First-principles data

1. Cd$_3$Ir$_2$ in #164: HSE06 (remark: without LO-TO splitting) ω$_{max}$(Γ) 214 cm⁻¹
2. AlSbSeZn in #160: HSE06 mean atomic volume 26.4 Å3/atom